## GeH on arsenene
r2SCAN+rVV10 with HSE06 band edges results
remark: this method failed a lab check: barrier for holes
VBO (arsenene relative to GeH): -0.568 eV

## BiOCl/MoO$_{3}$ van der Waals heterostructure
r2SCAN+rVV10 with HSE06 band edges results
remark: this method failed a lab check: barrier for holes
VBO (MoO$_{3}$ relative to BiOCl): -1.44 eV

## PtSTe/ZrSe$_{2}$ van der Waals heterostructure
r2SCAN+rVV10 with HSE06 band edges results
remark: unreliable, as it has next to no gap; this method failed a lab check: barrier for holes
VBO (ZrSe$_{2}$ relative to PtSTe): -0.794 eV

## TeO$_{2}$/In2Se3-oct van der Waals heterostructure
r2SCAN+rVV10 with HSE06 band edges results
remark: this method failed a lab check: barrier for holes
VBO (In$_{2}$Se$_{3}$-oct relative to TeO$_{2}$): -0.287 eV

## In2Se3-oct/SnS$_{2}$ van der Waals heterostructure
r2SCAN+rVV10 with HSE06 band edges results
remark: this method failed a lab check: barrier for holes
VBO (SnS$_{2}$ relative to In$_{2}$Se$_{3}$-oct): -0.491 eV

## PtTeSe/PbI$_{2}$ van der Waals heterostructure
r2SCAN+rVV10 with HSE06 band edges results
remark: this method failed a lab check: barrier for holes
VBO (PbI$_{2}$ relative to PtTeSe): -1.19 eV

## CdPSe$_{3}$/MoTe$_{2}$ van der Waals heterostructure
r2SCAN+rVV10 with HSE06 band edges results
remark: this method failed a lab check: barrier for holes
VBO (MoTe$_{2}$ relative to CdPSe$_{3}$): 1.15 eV

## InSe/PtSe$_{2}$ van der Waals heterostructure
r2SCAN+rVV10 with HSE06 band edges results
remark: this method failed a lab check: barrier for holes
VBO (PtSe$_{2}$ relative to InSe): 0.596 eV

## PdSe$_{2}$/HfNBr van der Waals heterostructure
r2SCAN+rVV10 with HSE06 band edges results
remark: this method failed a lab check: barrier for holes
VBO (HfNBr relative to PdSe$_{2}$): -1.05 eV

## WSi$_{2}$N$_{4}$/SiH van der Waals heterostructure
r2SCAN+rVV10 with HSE06 band edges results
remark: this method failed a lab check: barrier for holes
VBO (SiH relative to WSi$_{2}$N$_{4}$): 0.119 eV

## BiOCl/MgPSe$_{3}$ van der Waals heterostructure
r2SCAN+rVV10 with HSE06 band edges results
remark: this method failed a lab check: barrier for holes
VBO (MgPSe$_{3}$ relative to BiOCl): 1.61 eV

## CdI$_{2}$/HfS$_{2}$ van der Waals heterostructure
r2SCAN+rVV10 with HSE06 band edges results
remark: this method failed a lab check: barrier for holes
VBO (HfS$_{2}$ relative to CdI$_{2}$): -0.210 eV